AuV$_{12}$Si$_{3}$ (space group Pmmm)
functional: r²SCAN
volume: 13 Å³ per atom

C7H6HgI2N2 (space group P21/c)
functional: r²SCAN+rVV10
volume: 15 Å³ per atom